amorphous oxide with a metal composition of In:Ga:Zn = 10:1:1, O atom (bonded to 4 In at 2.11 to 2.36 Å), pristine, quenched model 4 / r2SCAN with semicore states (remark: such values missed their lab check; a learned potential made the glass) / ¹⁷O NMR quadrupolar coupling parameter C_Q: 2.64 MHz
amorphous InGaZnO4 generated with a cooling rate of 270 K/ps, Zn atom (bonded to 4 O at 1.91 to 2.03 Å), pristine, quenched model 6 / LAK on r2SCAN geometries (remark: such values missed their lab check; a learned potential made the glass) / nuclear quadrupole coupling constant C_Q of ⁶⁷Zn: 13.8 MHz